Simulation summary

DFT (r2SCAN) gives BaMg2AgGa (I4mm) (on the lattice of BaMg2InGa) a near-Fermi-level density of states (DOS, window half-width ≈ 0.2 eV) of 0.795 states/eV per atom, a Drude ħω_p (rms average over x, y and z) of 3.824 eV, a free-carrier plasma energy in the ab plane of 3.574 eV, an ωp ∥ c of 4.282 eV, a (ρλ)_avg over directions of 16.93 10⁻¹⁶ Ω m² and a product of resistivity and electron mean free path in the ab plane of 15.69 10⁻¹⁶ Ω m².

DFT (r2SCAN) predicts that Fe4Ag5 (I4/mmm) (remark: without LO-TO splitting) has an ω_max(Γ) of 270 cm^-1.

DFT (PBEsol) gives orthorhombic Pt2CaSrGe2Si4 (No. 38) a bulk elastic modulus of 102 GPa.

DFT (r2SCAN) gives orthorhombic Nb3CON (No. 44) a calculated density of 7.575 g cm⁻³, a mean nearest-neighbour distance of 2.095 Å, a unit-cell edge length a of 5.871 Å, a length of lattice vector b of 9.234 Å, a c of 5.188 Å and an avg. distance from N to its 5 NNs of 2.166 Å.

SevenNet-0 (machine-learned potential) predicts that monoclinic Ge3CO8 (No. 5) has a bulk elastic modulus of 41 GPa.

DFT (r2SCAN) gives hexagonal Au2Ba (No. 191) (on the lattice of BaCu2) a near-Fermi-level density of states (DOS, window half-width ≈ 0.2 eV) of 0.415 states/eV per atom and a mean magnitude of the group velocity on the Fermi surface of 6.160 10⁵ m/s.

PBEsol+U gives SrGeAs2O8 (C2/m) an electron band mass of 0.43 m_e.

MS-PBEl predicts that In4AlP3N2 (Cm) has a mixing energy relative to In4AlP5 and In4AlN5 in the Imm2 structure of 105.1 meV per atom.

DFT (LDA) predicts that LaCoNiAs2 (I-4m2) (-3% uniaxial strain along [001]) has a calculated E_gap of 0.00 eV.

SevenNet-0+D3(BJ) (machine-learned potential) predicts that TaNbO2Br4I2 (Cm) (+0.8% uniaxial strain along [001]) has a wavenumber of the lowest-lying optical phonon at the Brillouin zone centre (negative if imaginary) of -108.5 cm^-1.

DFT (PBEsol) predicts that orthorhombic ZnHgSTe (No. 24) (+1.5% uniaxial strain along [001], other dimensions held) has an energy relative to the unstrained structure of 1.307 meV per atom and a stress along the uniaxial loading direction (positive for tension) of 1.057 GPa.

DFT (r2SCAN) gives tetragonal GaRh2V (No. 123) an E_f of -0.59 eV per atom.

HISS gives rhombohedral Sn5S2Se2Te (No. 160) a calculated E_gap of 0.47 eV.

DFT (r2SCAN) gives hexagonal PdBaO3 (No. 186) (+2.4% uniaxial strain along [11-20], other dimensions held) a mean nearest-neighbour distance of 2.158 Å, a minimum first-shell distance around O of 2.009 Å and a longest center-to-vertex distance in the O coordination polyhedron of 2.024 Å.

hybrid DFT (HSE06) gives trigonal Al4PAsSb2 (No. 156) a volume of 25.3 A^3/atom.

PET-OMat-S (machine-learned potential) gives tetragonal GaZn2Ti3 (No. 123) (remark: without LO-TO splitting) an ω_max(Γ) of 249 cm^-1.